Simulation summary

With HSE06 + SOC, we obtain for Ga0.375Al0.625P/GaSb0.0625P0.9375, pseudomorphic on Ga0.375Al0.625P(110) a conduction band offset (GaSb0.0625P0.9375 relative to Ga0.375Al0.625P) of 0.305 eV, a valence band offset (Ga0.375Al0.625P relative to GaSb0.0625P0.9375) of -0.622 eV, a computed bandgap of Ga0.375Al0.625P of 2.237 eV and a computed bandgap of GaSb0.0625P0.9375 of 1.920 eV.

With HSE06 + SOC, we obtain for In0.3125Ga0.6875P0.4375Sb0.5625/Cd0.625Zn0.375Se, pseudomorphic on InP(110) a valence band offset (In0.3125Ga0.6875P0.4375Sb0.5625 relative to Cd0.625Zn0.375Se) of 1.236 eV, a computed bandgap of In0.3125Ga0.6875P0.4375Sb0.5625 of 0.860 eV and a computed bandgap of Cd0.625Zn0.375Se of 1.631 eV.

Calculations on CuZn(110) bonded to LaAlO3(10−10) (rhombohedral perovskite structure) with r²SCAN+rVV10 (remark: this method failed a lab check: a work of adhesion's change between two substrates) yield an interfacial work of separation of 0.79 J m⁻², an interfacial work of adhesion (bounded above by 2γ of the metal) of 0.79 J m⁻² and a contact angle of 121 degrees.

With r²SCAN with HSE06 band edges, we obtain for VIr3 on 6H-SiC(000-1) (remark: this method failed its lab check) an n-type Schottky barrier height of 1.62 eV and a p-type Schottky barrier height of 1.29 eV.

With r²SCAN+rVV10, we obtain for F-43m SiC(110) on Pnma LaGaO3(001) an interfacial work of separation of 3.55 J m⁻², a shortest distance across the interface of 1.68 Å and a dipole-induced potential shift at the interface of 1.45 eV.

Calculations on F-43m BP(110) on R-3c Cr2O3(10-11) with r²SCAN+rVV10 with HSE06 band edges yield a valence band offset (BP relative to Cr2O3) of 2.44 eV and a conduction band offset (BP relative to Cr2O3) of -0.16 eV.

Calculations on Si0.09375Ge0.90625/GaAs0.625P0.375 on Ge(110) with HSE06 + SOC yield a valence band offset (Si0.09375Ge0.90625 relative to GaAs0.625P0.375) of 0.648 eV, a computed bandgap of Si0.09375Ge0.90625 of 0.749 eV and a computed bandgap of GaAs0.625P0.375 of 1.552 eV.

With DFT (r2SCAN), we obtain for NbB2 on O-terminated diamond(110) an interfacial energy per unit area (γ_int) of -1.59 J m⁻².

Calculations on InP(110) on Ge(110), coincidence cell 3 with r²SCAN+rVV10 with HSE06 band edges (remark: this method missed its lab check) yield a valence band offset (InP relative to Ge) of -0.96 eV and a conduction band offset (InP relative to Ge) of -0.25 eV. Measurements on the interface of Ge with InP find a valence band offset of 0.64 eV (Ge's edge is the higher, (110) face, amorphous Ge on InP(110), photoemission) and a conduction band offset of 0.04 eV (Ge's edge is the higher, (110) face, amorphous Ge on InP(110), photoemission).

Calculations on LaTe(100) on an InGaP2(001) [zincblende (100)] substrate with r²SCAN+rVV10 (remark: this method failed a lab check: work of separation) yield an interfacial work of separation of 1.15 J m⁻².

With r²SCAN+rVV10, we obtain for CuInSe2(110) on Ga2AsP(100) [zincblende (110)] (remark: not checked against measurements) a valence band offset (CuInSe2 relative to Ga2AsP) of 0.23 eV and a conduction band offset (CuInSe2 relative to Ga2AsP) of -1.14 eV.

With r²SCAN with HSE06 band edges, we obtain for a Sc2Sb/GaAs(110) stack (remark: this method failed its lab check) an n-type Schottky barrier height of 0.51 eV and a p-type Schottky barrier height of 0.72 eV.

With r²SCAN+rVV10 with HSE06 band edges, we obtain for Pm-3m FeNi3(111) on Cmc21 Si2N2O(010) (remark: this method failed a lab check: a barrier's change between two metals on one substrate) an n-type Schottky barrier height of 4.02 eV and a p-type Schottky barrier height of 2.63 eV.

With r²SCAN+rVV10, we obtain for P63/mmc Er(0001) on P63/mmc InSe(0001) (remark: this method failed a lab check: work of separation) an interfacial work of separation of 2.10 J m⁻².

Calculations on hexagonal GaN(11-20) on a cubic C(100) substrate with r²SCAN+rVV10 yield an interfacial work of separation of 4.51 J m⁻², a minimum film–substrate interatomic distance of 1.30 Å and a dipole-induced energy shift at the interface of -2.71 eV.

Calculations on crystalline RuTi on top of a-Al2O3, with 4.5 interfacial O atoms per nm² with DFT (r2SCAN) (remark: a learned potential made the glass; this method failed its lab check) yield an effective metal work function of 4.106 eV.

Calculations on LiNbO2(0001) on an ilmenite-type CaSnO3(0001) substrate with r²SCAN+rVV10 yield an interfacial work of separation of 2.10 J m⁻², a shortest distance across the interface of 2.03 Å and a dipole-induced potential shift at the interface of 0.71 eV.

Calculations on a Ta3B4/O-terminated diamond(111) stack with DFT (r2SCAN) yield an interfacial energy per unit area (γ_int) of -5.16 J m⁻².

Calculations on TiO(001) on a SnO2(100) substrate with r²SCAN+rVV10 yield a shortest distance across the interface of 1.83 Å and a dipole-induced potential shift at the interface of -2.89 eV.

With r²SCAN+rVV10, we obtain for AuZn(110) on a monoclinic Ga2O3(100) substrate (remark: this method failed a lab check: work of separation) an interfacial work of separation of 0.72 J m⁻².

With r²SCAN+rVV10, we obtain for CuAlTe2(001) on cubic CdSe(100), coincidence cell 2 (remark: not checked against measurements) a valence band offset (CuAlTe2 relative to CdSe) of 1.25 eV and a conduction band offset (CuAlTe2 relative to CdSe) of 1.89 eV.

Calculations on Pd(001) bonded to ScN(001) (rock salt structure) with r²SCAN+rVV10 yield an interfacial separation of 2.25 Å.

Calculations on BeTe(110) on AgInS2(110) with hybrid DFT (HSE06) (remark: not checked against measurements) yield a valence band offset (BeTe relative to AgInS2) of 0.92 eV and a conduction band offset (BeTe relative to AgInS2) of 1.85 eV.

With r²SCAN+rVV10, we obtain for monolayer SnSe2 on NiSi2(110) an ideal work of separation (unrelaxed) of 0.469 J m⁻², an interfacial spacing of 2.892 Å, a WF of the contact of 4.836 eV and an E_vac(with sheet) − E_vac(without sheet) of 0.347 eV.